First-principles data

With DFT-r2SCAN, we obtain for Na$_2$CuAsS$_4$ in I-4 a conduction-band effective mass parallel to the ab plane of 1.9 m0 and an electron m* (∥ c) of 2.1 m0.
With r²SCAN+rVV10, we obtain for Tl$_2$SrSe$_2$ in R-3m a conduction-band effective mass parallel to the ab plane of 0.48 m0 and an electron m* (∥ c) of 0.45 m0.